First-principles data

At the GGA-PBEsol level, NaBiO3 (sodium bismuthate) [R3c] (initial space group R3c) (remark: doubtful) shows a static dielectric constant κ of 18.5.

According to GGA-PBE, SnGeO4 [P-421m] (remark: doubtful) has a static dielectric constant κ of 16.1.

At the GGA-PBEsol level, HfZrO4 [P-4m2] (remark: doubtful: two programs disagree under PBEsol) shows a static dielectric constant κ of 62.1. When Hf0.5Zr0.5O2 (alloy, Pca21) is measured, the static permittivity is 33.66 (at 100 kHz, 12 nm ALD ferroelectric film between TiN electrodes, annealed at 500 °C, from butterfly-shaped voltage sweep, capacitance-voltage).

According to GGA-PBEsol, anatase-type ZrO2 [I41/amd] (+3% biaxial strain in the (001) plane) has a static dielectric constant κ of 19.8. As measured, ZrO2 (phase not stated) has a static permittivity of 25 (gate dielectric).

According to r²SCAN, GaAlSb2 [P-4m2] (remark: doubtful) has a static dielectric constant κ of 13.8.

According to GGA-PBEsol, CsI [Fm-3m] (+3% biaxial strain in the (111) plane) has a static dielectric constant κ of 5.8. When unstrained CsI (Pm-3m) is measured, the static permittivity is 6.59.

At the GGA-PBE level, H4NF [P63mc] (+6.75% shear strain between [1-100] and [0001]) shows a static dielectric constant κ of 4.0.

At the r²SCAN level, half-Heusler titanium cobalt antimonide shows a static dielectric constant κ of 29.4.

According to GGA-PBEsol, wurtzite silicon carbide (-1.5% isotropic strain within the (10-10) plane) has a static dielectric constant κ of 10.5. Experimentally, unstrained SiC (phase not stated) has a static permittivity of 9.72 (single crystal, infrared Lorentz oscillator parameter).

According to GGA-PBE, HfSi5N8 [R-3m] has a static dielectric constant κ of 21.4.

According to GGA-PBEsol, ZrTiCo2P2 [P-4m2] has a static dielectric constant κ of 28.0.

According to r²SCAN, tetragonal lead titanate has a static dielectric constant κ of 40.0. When PbTiO3 (P4mm) is measured, the static permittivity is 200 (perovskite, approximate value).